First-principles data

Zr₆MnSn₂ [P6̄2m, hexagonal] (at 2 gigapascals) was studied in PBEsol, where its density of states N(E) averaged over approximately E_F ± 0.2 eV equals 1.075 states/eV per atom.

LuVO₃ perovskite (at 5 gigapascals) was studied in r²SCAN, where its maximum first-shell Lu–neighbour separation r_max equals 2.621 Å and its (V − V_0)/V_0 equals -2.316 %.

Within BEEF-vdW, La₂Ag₃Ni [Pmm2, orthorhombic] is found to have an E_form of -0.3 eV atom⁻¹.

Within PET-OMat-S (machine-learned potential), La₅TlSe₄ [I4/m, tetragonal] is found to have a cell volume per atom of 30 Å3/atom.

Within LAK, Y₂Ag [P6̄2m, hexagonal] (at 4 gigapascals) is found to have a density of states N(E) averaged over approximately E_F ± 0.2 eV of 0.585 states/eV per atom.

Cs₂Rb₂KCuSb₂ [R3̄m, rhombohedral] (+2% isotropic strain within the (101̄0) plane) was studied in GW (G0W0@r²SCAN), where its calculated smallest direct gap equals 1.572 eV.

Within r²SCAN, Ti2Ir2In [P4/mbm] is found to have a density ρ of 11.91 g cm⁻³, an average distance from each atom to its closest neighbor of 2.694 Å, an a of 7.477 Å, a cell length c of 2.967 Å and a mean bond length between the Ir site and its 11 nearest neighbours of 2.773 Å.

Within PBE0-1/3, LuSiO [R3̄m, rhombohedral] is found to have a calculated electronic band gap of 2.4 eV.

Within r²SCAN, Au (gold) [I4/mmm, tetragonal] (remark: doubtful) is found to have a C12 of 144.2 GPa and a C33 of 215.9 GPa.

Within SCAN, Zr₂N₂Te [P6₃/mmc, hexagonal] is found to have a density of states N(E) averaged over approximately E_F ± 0.2 eV of 0.095 states/eV per atom.

Cs₂ReF₆ (cesium hexafluororhenate(IV)) [P3̄m1, trigonal] (biaxially strained by +1.5% in the (0001) plane, cell otherwise fixed) was studied in HSE06, where its magnetic moment per atom equals 0.3 μB/atom.

ordered SrZr₀.₅Ti₀.₅O₃ [P4/mmm, tetragonal] was studied in GW (G0W0@r²SCAN), where its calculated smallest direct gap equals 3.997 eV.